Relaxed structures from a DFT study of Al on Ga's site next to Ti on Ga's site in Ga2O3 (C2/m); on the Ga site with 6 O at a mean 2.00 Å and the Ga site with 6 O at a mean 2.00 Å

They can include metastable forms, forms that only their symmetry keeps from distorting, and reference structures, such as a clean host or a free molecule. Many lattices were held, and may come from another functional. Learned potentials proposed many of the starting structures, and made any amorphous part.

A supercell with the defect (1 Al, 66 Ga, 102 O and 1 Ti atoms, net moment 1 μB), relaxed in HSE06:
170
Lattice="-3.3507 -4.5598 -11.2842 -1.3888 -12.1593 5.641 -10.8679 6.0797 -5.6454" pbc="T T T"
Ga -13.518 1.521 -15.266
O -13.065 -4.559 -13.493
O -13.071 -1.517 -13.491
O -13.057 1.524 -13.491
Ga -10.182 -0.004 -12.952
Ga -10.179 -3.043 -12.948
O -9.19 -4.563 -12.67
O -9.195 -1.523 -12.656
Ga -13.405 -6.081 -12.337
Ga -13.406 -3.039 -12.334
Ga -13.406 0.004 -12.333
O -11.516 -6.082 -11.654
O -5.386 -4.56 -11.651
O -11.521 -3.036 -11.652
O -11.518 -0.003 -11.649
O -13.565 -7.597 -10.925
O -7.44 -6.078 -10.922
O -13.572 -4.558 -10.924
O -7.445 -3.044 -10.914
O -13.574 -1.519 -10.922
Ga -11.681 -10.642 -10.248
Ga -11.67 -7.593 -10.243
Ga -5.55 -6.078 -10.24
Ga -11.681 -4.554 -10.245
Ga -5.549 -3.04 -10.241
Ga -11.681 -1.522 -10.236
Ga -11.682 1.519 -10.238
O -9.756 -7.59 -9.89
O -3.638 -6.079 -9.912
O -9.776 -4.551 -9.942
O -9.768 -1.526 -9.905
O -9.773 1.515 -9.912
Ga -8.779 -9.128 -9.636
Ga -8.774 -6.055 -9.616
Ga -8.78 -3.047 -9.603
Ga -8.782 -0.005 -9.626
O -12.025 -12.161 -9.086
O -12.023 -9.117 -9.093
O -5.899 -7.597 -9.076
O -12.017 -6.07 -9.082
O -5.887 -4.558 -9.086
O -12.018 -3.041 -9.074
O -5.897 -1.523 -9.078
O -12.025 0 -9.081
O -12.012 3.044 -9.082
O -8.332 -12.175 -7.851
O -8.318 -9.168 -7.871
O -8.324 -0.006 -7.852
O -8.347 -5.952 -7.841
O -8.356 -3.081 -7.82
Ga -5.437 -13.679 -7.306
Ga -5.438 -10.642 -7.307
Ga -11.595 -9.129 -7.317
Ga -5.418 -7.595 -7.306
Ga -11.571 -6.048 -7.308
Ga -5.458 -4.555 -7.306
Ga -11.548 -3.045 -7.301
Ga -5.437 -1.52 -7.306
Ga -11.567 0 -7.308
Ga -11.562 3.04 -7.306
O -4.448 -12.161 -7.017
O -10.591 -10.638 -7.024
O -4.449 -9.122 -7.014
O -10.615 -7.596 -7.026
O -4.451 -6.067 -7.014
O -10.537 -4.554 -7.001
O -4.455 -3.042 -7.014
O -10.577 -1.516 -7.015
O -10.578 1.519 -7.017
O -10.575 4.561 -7.021
Ga -8.671 -13.688 -6.687
Ga -8.671 -10.657 -6.693
Ti -8.683 -7.574 -6.696
Al -8.673 -4.534 -6.666
Ga -2.545 -3.039 -6.685
Ga -8.667 -1.529 -6.699
Ga -8.666 1.514 -6.691
O -6.775 -13.684 -6.007
O -6.769 -10.648 -6.005
O -12.91 -9.118 -6.005
O -6.76 -7.587 -6.005
O -12.903 -6.07 -6.009
O -6.817 -4.545 -6.033
O -6.782 -1.523 -6.011
O -6.777 1.517 -6.007
O -8.832 -12.172 -5.282
O -8.827 -9.178 -5.272
O -8.837 -5.959 -5.295
O -2.703 -4.557 -5.277
O -8.84 -3.075 -5.307
O -2.7 -1.518 -5.277
O -8.832 -0.004 -5.282
O -8.831 3.038 -5.282
Ga -6.94 -12.164 -4.598
Ga -6.945 -9.133 -4.591
Ga -13.06 -7.597 -4.599
Ga -6.946 -6.058 -4.601
Ga -6.945 -3.039 -4.609
Ga -6.946 -0.001 -4.597
Ga -6.943 3.038 -4.599
O -5.025 -15.198 -4.27
O -5.027 -12.162 -4.269
O -5.035 -9.119 -4.269
O -11.135 -7.595 -4.287
O -5.035 -6.074 -4.276
O -11.171 -4.553 -4.263
O -5.031 -3.037 -4.277
O -11.154 -1.522 -4.276
O -5.033 -0.002 -4.272
O -11.158 1.521 -4.272
Ga -4.036 -13.68 -3.981
Ga -4.044 -10.639 -3.981
Ga -10.166 -9.128 -3.98
Ga -4.049 -7.596 -3.984
Ga -10.163 -6.062 -3.987
Ga -4.044 -4.556 -3.982
Ga -10.166 -3.042 -3.992
Ga -4.041 -1.519 -3.981
Ga -10.171 0 -3.983
Ga -10.168 3.04 -3.984
O -7.301 -7.592 -3.455
O -7.277 -10.649 -3.433
O -7.272 -4.548 -3.439
O -7.292 -1.525 -3.445
O -7.287 1.519 -3.438
O -3.583 -13.68 -2.204
O -3.588 -10.64 -2.206
O -9.714 -9.124 -2.207
O -3.589 -7.598 -2.211
O -9.709 -6.077 -2.211
O -3.584 -4.558 -2.21
O -9.71 -3.04 -2.215
O -3.584 -1.522 -2.207
O -3.589 1.515 -2.204
Ga -6.823 -10.64 -1.659
Ga -6.833 -7.597 -1.678
Ga -6.822 -4.557 -1.665
Ga -6.828 -1.522 -1.671
O -5.838 -12.161 -1.37
O -5.842 -9.115 -1.383
O -5.839 -6.081 -1.386
O -11.965 -4.559 -1.376
O -5.837 -3.037 -1.368
Ga -3.926 -9.117 -1.051
Ga -10.054 -7.599 -1.054
Ga -3.927 -6.08 -1.052
Ga -10.052 -4.556 -1.052
Ga -3.927 -12.159 -1.046
Ga -3.925 -3.039 -1.048
Ga -3.929 -0.003 -1.045
O -2.034 -9.121 -0.368
O -8.167 -7.601 -0.374
O -2.037 -6.08 -0.366
O -8.16 -4.555 -0.368
O -2.034 -3.039 -0.363
O -4.095 -10.637 0.363
O -4.092 -7.6 0.36
O -10.219 -6.079 0.357
O -4.089 -4.56 0.353
Ga -2.208 -10.635 1.049
Ga -2.2 -7.6 1.043
Ga -2.201 -4.559 1.046
O -6.421 -9.123 1.366
O -6.421 -6.085 1.355
Ga -5.434 -10.641 1.663
Ga -5.433 -7.603 1.658
O -2.54 -12.162 2.203
O -2.55 -9.116 2.205
O -2.536 -6.081 2.201
Ga -2.084 -12.158 3.978
